crystal  symmetry  case  lab value  functional  remark  calculated band gap [eV]
B1 PbTe  -  (001) slab, 16.4 Å film  bulk PbTe (rock salt, Fm-3m): band gap 0.31 eV (300 K)  r²SCAN+rVV10  -  1.1
AlN3ScY  P3m1  -  -  PBEsol  doubtful: the gap is so narrow that the bands may be crossed or inverted  0.1
β-Li2O4S  P2_1/c  -  -  r2SCAN  -  6.9
Al2B2N2SbAs  Pmm2  -  -  r²SCAN+D3(BJ)  -  0.4